Calculated properties

DD-PBE0 on HSE06 geometries gives the Zr$_{\mathrm{Al}}$–Cl$_{\mathrm{O}}$ complex in α-Al$_{2}$O$_{3}$ in R$\bar{3}$c (charge +1, spin 1/2, about C1 symmetry, nucleus: Al with 5 O at 1.77 to 2.03 Å and 1 Cl at 2.13 Å, 4.09 Å from the atom with the most spin) (remark: the sign means little, as η is near 1) a ²⁷Al quadrupolar coupling constant of -5.68 MHz.